wurtzite GaN in P63mc, interstitial Mo, charge +2, spin 1, about Cs symmetry, nucleus: N with 3 Ga at 1.93 to 1.96 Å and 1 Mo at 2.08 Å, 2.08 Å from the atom with the most spin by r²SCAN on HSE06 geometries (remark: in a test radical the isotropic part was over 25% off the all-electron value) → isotropic hyperfine parameter A_iso of ¹⁴N 4.55 MHz, ¹⁴N anisotropic hyperfine constant b (A∥ = a + 2b) -1.79 MHz
α-quartz SiO2(10-10) with a vicinal silanol density of 7.6 nm⁻², etch step (*O)3SiF + HCl(g) → (*O)2SiClF + *OH (HCl breaking the Si-O back bond), 1.31 nm² slab model by RPBE//r²SCAN+rVV10 (remark: not checked against measurements) → binding energy of the reactant to the surface (negative if bound) -0.10 eV, E(product) − E(separated reactants) 0.58 eV
Rh(EtCp)(cod) adsorbed on Rh(111) precovered with 5.7 CO per nm², 1.57 nm² cell, cod: 1,5-cyclooctadiene by rev-vdW-DF2 (remark: this method missed its lab check on clean surfaces) → E_ads (negative if bound) -2.59 eV, coverage-induced change in adsorption energy from the clean surface (positive if weaker) -1.02 eV
amorphous In-Zn oxide (In:Zn = 2:1), In atom (bonded to 5 O at 2.04 to 2.18 Å), defect-free, quenched sample 4 by r2SCAN (remark: such values missed their lab check, which had only other elements; a learned potential made the glass) → indium-115 quadrupolar coupling C_Q 282 MHz, asymmetry parameter of the nuclear quadrupole interaction 0.58
a free-standing (001) film of 6 cation layers cut from polar orthorhombic (Pca21) ZrO2, polar axis c, 1×2 cell, with 2 × (OH⁻ added on the positive face and H⁺ added on the negative face), doped with 1 Al for Zr and 1 F for O per 53 Å² cell, dopants in the outermost cation layer at the polarization's positive face by r²SCAN on r²SCAN+rVV10 geometries (remark: not checked against measurements) → E_sol(Al) per Al, corundum and HF absorbed, monoclinic ZrO2 and H2O expelled -1.234 eV per Al
2H-WSe2 (P63/mmc) doped on the W site to V/(V + W) = 12.5% (2.0×10²¹ cm⁻³), layered bulk, neutral dopants in a periodic supercell, undoped r2SCAN+rVV10 lattice parameters, without SOC by TASK on r²SCAN+rVV10 geometries (remark: not checked against measurements) → energy of the lowest minority-spin VBM-derived level relative to the undoped VBM -0.605 eV, minority-spin spectral weight carried by the lowest level arising from the splitting of the valence band maximum (VBM) 18 %, doping-induced valence-band-edge shift ΔEv for the second-lowest split component (minority spin) 0.424 eV, minority-spin spectral weight of the second-lowest level of the split valence band edge 81 %
theta-Al2O3 in C2/m, H_i, Cs-symmetric defect, net charge -1 by PBEsol at r²SCAN's lattice → interatomic distance d_H–Al from the defect H, averaged over 2 adjacent Al atoms 1.631 Å
C vacancy with added 4 H near the interface of SiO2 on the polar faces of 4H-SiC, 3.8 Å inside 4H-SiC from interface 1, SiO2/4H-SiC on the (0001) Si face by HISS (remark: one site in one model; shallow levels aren't counted) → stable charge state in the p-type limit (EF at the top of the 4H-SiC valence band) 2 e, stable charge state at the CBM of 4H-SiC 0.00 e
amorphous oxide of In and Ga in the atomic ratio 1:2, In atom (with a share of the trapped electrons; neighbours O at 2.09, 2.14 and 2.22 Å; nearest metal In at 2.83 Å; 1.82 Å from the defect) at an O vacancy holding one H (charge -1; as H on metal; the missing O was bonded to 2 In and 2 Ga; nearest metals In at 1.8 Å, Ga at 2.0 Å, In at 2.1 Å, Ga at 2.5 Å and Ga at 3.7 Å) by LAK on r²SCAN geometries (remark: such values missed their lab check, which had only other elements; a learned potential made the glass; metals trap two of the electrons, and in HSE06 such forms are almost never as stable as charge +1) → indium-115 quadrupolar coupling C_Q -320 MHz, asymmetry parameter of the nuclear quadrupole interaction 0.82
amorphous oxide of Ga and Zn in the atomic ratio 1:1, O atom (bonded to 2 Ga and 2 Zn at 1.92 to 2.09 Å), quenched structure 8, no defects by r2SCAN (remark: such values missed their lab check; a learned potential made the glass) → ¹⁷O quadrupole coupling constant (C_Q) 3.16 MHz, asymmetry parameter of the nuclear quadrupole interaction 0.52
ordered Hf0.5Zr0.5O2 in Pc, F_O–Y_Hf, polar orthorhombic phase, Hf and Zr in alternate (001) planes, charge -1, spin 1/2, on the O site with 1 Hf and 2 Zr at a mean 2.11 Å, about C1 symmetry, nucleus: F with 2 Zr at 2.18 to 2.23 Å and 1 Y at 2.32 Å, part of the defect, 2.18 Å from the atom with the most spin by r²SCAN on HSE06 geometries (remark: this charge is never the stable one; in a test radical the isotropic part was over 25% off the all-electron value) → Fermi contact hyperfine constant for ¹⁹F 5.01 MHz, ¹⁹F dipolar hyperfine coupling T (A∥ = A_iso + 2T) 6.59 MHz
elementary step HCOO* + * → HCO* + O* on Ir(100) by optB88-vdW//rev-vdW-DF2 (remark: the same calculation in rev-vdW-DF2 missed its lab check) → activation barrier relative to the adsorbed reactant 0.75 eV
BN in F-43m, Bi_B by HSE06 (remark: spin-orbit coupling matters here, and is left out; not converged with the cell's size; the host's gap may be too narrow) → E(2+/+) - E_VBM 2.73 eV, E_CBM - E(2+/+) 3.06 eV, E(+/0) - E_VBM 3.96 eV, E_CBM - E(+/0) 1.83 eV
noncentrosymmetric orthorhombic Pca2₁ polymorph of ZrO2, -3% biaxially strained (101) film, homogeneous polarization reversal by polar/spacer layer interchange by r²SCAN+rVV10 → transition-state cell volume normalised by the number of cation sites 33.87 Å³, computed electronic band gap (at the transition state) 4.62 eV
Zn2SnO4 (P4122) with Ga on 12.5% of the Zn sites (3.1×10²¹ cm⁻³), periodic array of neutral dopants, site beside 6 O, at the undoped r2SCAN lattice, site symmetry 2, no spin-orbit coupling by TASK on r²SCAN geometries (remark: not checked against measurements; another form is close in energy, and other methods may prefer it) → CBM shift upon doping, with host-core alignment -0.341 eV, unfolded weight at the conduction band edge Ec 98 %, proportion of the CBM wavefunction residing on Ga 5.1 %
beta-Ga2O3 in C2/m, Zn_Ga–Li_i, charge +1, spin 1/2, on the Ga site with 4 O at a mean 1.84 Å, about C1 symmetry, nucleus: Zn with 4 O at 1.85 to 2.02 Å and 1 Li at 2.27 Å, part of the defect, 1.92 Å from the atom with the most spin by r²SCAN on HSE06 geometries (remark: the isotropic part lacks core polarization) → a_iso(⁶⁷Zn) -14.8 MHz, Zn-67 anisotropic HFCC A_dip (A∥ = A_iso + 2A_dip) -1.75 MHz